Computed values

Q: What does r2SCAN+D3(BJ) give for VBr2I in Ama2 (spins up-down-up-down)?
A: The largest spin moment on one atom is 1.786 μB and the energy relative to the parallel start is 25.20 meV per V atom.

Task: estimate the PET-MAD-S 1.6 (machine-learned potential) result for Cd2MgCaBa2Sb2As2 in Cm (remark: without LO-TO splitting).
Answer: top optical phonon 226 cm⁻¹

Q: What does SevenNet-l3i5 (machine-learned potential) give for Sn4NiPd in P4/mmm (+1.5% [001] uniaxial strain)?
A: The volume is 22.3 Å³ per atom.

Q: What does PET-OMAD-S (machine-learned potential) give for NiCs2TeO6 in P-3m1 (with the lattice vectors of Cs2PdTeO6)?
A: The elastic constant C44 is 9.60 GPa, the Poisson's ratio (Hill average) is 0.247, the longitudinal speed of sound in a polycrystal is 3.333 km/s, the transverse speed of sound in a polycrystal is 1.931 km/s and the elastic Debye temperature is 238.2 K.

Q: What does r2SCAN give for PtLaSbO6 in P312?
A: The volume is 14.0 Å³ per atom.

Task: estimate the r2SCAN-L result for SnTa4C2As in P-6m2 (+0.8% biaxial strain parallel to (0001)).
Answer: density of states within about 0.2 eV of the Fermi level 0.365 states/eV per atom

Q: What does HSE06 give for minium (lead tetroxide) (-3.6% [110] uniaxial strain)?
A: The calculated smallest direct gap is 2.072 eV.

Task: estimate the MS-B86bl result for HfPd2In in P4/mmm (+1.6% biaxial strain in the (001) plane).
Answer: calculated band gap 0.00 eV
In the lab, unstrained HfPd2In (Heusler, Fm-3m) shows a band gap of 0 eV (a metal, no gap).

Q: What does r2SCAN give for IrYP in P-6m2?
A: The volume is 18.9 Å³ per atom.

Q: What does r2SCAN+SOC give for AlAg3Pd4 in I4/mmm?
A: The volume is 15.6 Å³ per atom.

Task: estimate the optB88-vdW result for Pt2SSeTe2 in R3m.
Answer: density of states within about 0.2 eV of the Fermi level 0.500 states/eV per atom

Q: What does HSE06 give for Cs2Eu2PAs in P4mm (on the lattice of Cs2Ca2PAs)?
A: The largest spin moment on one atom is 6.721 μB.

Task: estimate the WC result for Mo3Cr2 in P4/mmm (remark: doubtful: it includes the strain energy of another functional's geometry).
Answer: energy of formation 0.08 eV per atom

Q: What does PBEsol give for In2Cu2Ni2TiHf in I-4?
A: The energy of formation is -0.19 eV per atom.

Task: estimate the HSE06 result for Sn2Te3 in P1 (-0.5% biaxial strain parallel to (001)).
Answer: longest distance from Sn to its first shell of neighbours 3.729 Å and strain normal to the (001) plane 0.163 %

Q: What does SevenNet-l3i5 (machine-learned potential) give for ZrTiO4 (zirconium titanate) in Pmmm (+2.4% [010] uniaxial strain)?
A: The volume is 12.3 Å³ per atom.